Simulation summary

hydroxylated α-Al2O3(0001) with 15.3 bridging OH per nm², reaction O-H* + (O)2GaMe* → (O)3Ga* + CH4 (later ligand exchange; following O-H* + GaMe3 → O-GaMe2* + CH4 and then O-H* + O-GaMe2* → (O)2GaMe* + CH4; the grafted Ga is bonded to two O and one OH of the surface), periodic cell with a 1.37 nm² cross section | HSE06-D3(BJ)//r²SCAN+rVV10 (remark: r2SCAN+rVV10 missed its lab check on barriers) | activation energy Ea: 1.66 eV | reverse activation barrier Ea,r with respect to the adsorbed products: 1.30 eV
2×1-reconstructed Ge(001), otherwise H-terminated, reaction GeH3SiH3(g) → GeH3* + SiH3* (dissociative adsorption) at the two atoms of one dimer (bare Ge and bare Ge), 2.56 nm² slab cell | r²SCAN+rVV10 (remark: this method missed its lab check on barriers) | activation energy with respect to the adsorbed reactant: 0.50 eV | ΔETS with reactants at infinite separation as reference: -0.04 eV | ΔE‡_rev: 2.09 eV | overall energy barrier (largest rise from any state to a later one): 0.50 eV
clean GaN(10-10), with one Mg atom in the nearest like top site that isn't bonded to the site, reaction Ga(CH3)3(g) → Ga(CH3)2* + CH3* (dissociative adsorption; Ga(CH3)2 goes to the N atom and CH3 to the Ga atom) at two bonded surface atoms (bare Ga and bare N), 1.32 nm² cell | rev-vdW-DF2//r²SCAN+rVV10 (remark: r2SCAN+rVV10 missed its lab check on barriers; a lower path may exist) | activation energy with respect to the adsorbed reactant: 0.04 eV | ΔETS with reactants at infinite separation as reference: -1.49 eV | ΔE‡_rev: 0.66 eV
H-covered Si(111), reaction CH3(g) + H* → CH4(g) (abstraction by a radical) at a surface Si atom, 1.15 nm² cell | RPBE//r²SCAN+rVV10 (remark: r2SCAN+rVV10 missed its lab check on barriers) | activation energy with respect to the adsorbed reactant: 0.05 eV | ΔETS with reactants at infinite separation as reference: 0.08 eV | Eb,rev referenced to the adsorbed products: 1.34 eV | effective energy barrier including the desorption step (largest climb from any state to any later state): 0.08 eV
(2×1) phase of Cl-covered Ge(001), reaction SiH2Cl2(g) + Cl* → H* + SiHCl3(g) (exchange with a surface group; the two bonds swap partners) at a surface Sn atom next to Ge, 2.56 nm² slab cell | HSE06-D3(BJ)//r²SCAN+rVV10 (remark: not checked against measurements) | activation energy with respect to the adsorbed reactant: 1.23 eV | ΔETS with reactants at infinite separation as reference: 0.89 eV | Eb,rev referenced to the adsorbed products: 1.42 eV | effective energy barrier including the desorption step (largest climb from any state to any later state): 1.23 eV
mono-H-terminated diamond(100)-(2×1) with one H per dimer atom, etch step (*C)2(*CH)CH + HF(g) → (*C)2CHF + *CH2 (HF breaking the C-C dimer bond), periodic slab with a lateral area of 1.01 nm² | HSE06-D3(BJ)//r²SCAN+rVV10 (remark: r2SCAN+rVV10 missed its lab check on barriers) | reaction barrier measured from the adsorbed initial state: 3.00 eV | saddle-point energy relative to the separated-reactant asymptote: 2.87 eV | backward activation energy Ea,b: 1.34 eV
InN(000-1):H, reaction GaCH3(g) + H* → GaH(CH3)* (insertion in a surface bond) at a surface N atom, H-covered to 0.75 monolayer, 1.30 nm² periodic surface cell | r²SCAN+rVV10 (remark: not checked against measurements) | activation energy with respect to the adsorbed reactant: 1.25 eV | ΔETS with reactants at infinite separation as reference: -0.40 eV | ΔE‡_rev: 1.10 eV
clean β-Ga2O3(010), ligand transfer O* + BF3 → O-BF2* + F*, which hands F to a top Ga atom (originally bonded to 3 O), lateral cell area of 1.37 nm² | ωB97M-V//r²SCAN+rVV10 (remark: not checked against measurements; the surface is metastable, as it has a lower form) | reaction barrier with respect to the adsorbed reactant: 0.20 eV | saddle-point energy relative to the separated reactants: -2.33 eV | activation barrier in the reverse direction: 0.51 eV
(101)-oriented alpha-cristobalite SiO2 with a silanol number of 4.9 OH/nm2 (all single silanols), reaction O-H* + SiH3(NsBu2) → O-SiH2(NsBu2)* + H2 (first ligand exchange; NsBu2 = di-sec-butylamido), periodic cell with a 1.63 nm² cross section | rev-vdW-DF2//r²SCAN+rVV10 (remark: r2SCAN+rVV10 missed its lab check on barriers) | ΔE‡ relative to the adsorbed reactants: 1.42 eV | saddle-point energy relative to the reactant asymptote: 0.73 eV | reverse activation barrier Ea,r with respect to the adsorbed products: 2.25 eV | overall Ea (max. rise from any state to a later state, incl. desorption): 1.42 eV
amorphous Si3N4 surface terminated with 4.3 NH2 and 4.3 NH per nm², etch step (*N)3Si(NH2) + HF(g) → (*N)3SiF + NH3(g) (HF replacing NH2, with a neighbouring group of the surface as the proton's relay), four-coordinate Si site, Si-N = 1.73/1.73/1.79/1.79 Å in the initial state, 1.73 Å bond dissociates, 1.16 nm² periodic cell | rev-vdW-DF2//r²SCAN+rVV10 (remark: r2SCAN+rVV10 missed its lab check on barriers; a higher saddle may lie on the way; its edge-sharing tetrahedra may be unusually reactive; one patch of a glass that a learned potential made; one site of one small amorphous model; the surface is metastable, as it has a lower form) | reaction barrier measured from the adsorbed initial state: 1.15 eV | saddle-point energy relative to the separated-reactant asymptote: 0.17 eV | reverse activation barrier with respect to the adsorbed final state: 1.46 eV
amorphous HfO2 with 6.7 OH per nm², etch step *Hf + *OH + HF(g) → *Hf-F + H2O(g) (HF turning OH into H2O), 1.19 nm² cell | RPBE//r²SCAN+rVV10 (remark: not checked against measurements; one patch of a glass that a learned potential made; other bonds change too) | reaction barrier with respect to the adsorbed reactant: 0.37 eV
glassy Hf2Si2O5N2, reaction Hf-O + NH3 → Hf-NH2 + H-O of one molecule with one Hf-O bond, via the lowest-energy TS located among the bonds studied | rev-vdW-DF2 on r²SCAN+rVV10 geometries (remark: barely checked against measurements; a learned potential made the glass; probably about 0.2 eV too low, to judge by coupled cluster on molecules; the search is unsure in glasses with a metal; includes the molecule's move from another atom, where it may react more easily) | Ea (from the molecule's lowest state next to the bond): 0.30 eV